First-principles data

[RPBE + harmonic transition-state theory on rescaled rev-vdW-DF2 geometries and vibrations] H diffusion into the Ir(111) surface, 1.7 H/nm², most stable surface site → most stable subsurface site within the top 2.15 Å, no tunneling correction: log10 of the rate constant in s⁻¹ (200 °C) = -4.5, log10 of the rate constant in s⁻¹ (300 °C) = -1.5, log10 of the rate constant in s⁻¹ (400 °C) = 0.6